Crystal & Symmetry & Functional & Calculated bandgap [eV] \\
\hline
CsIrO$_{2}$ & R$\bar{3}$m & DD-RSH-CAM & 3.5 \\
KRbRuS$_{2}$Cl$_{4}$ & I$\bar{4}$m2 & HSE06 & 1.3 \\